crystal  space group  theory  remark  electron effective mass [electron masses]
Ba2ZnAsSb  P21/m  rev-vdW-DF2  doubtful: the gap is so narrow that the bands may be inverted  0.23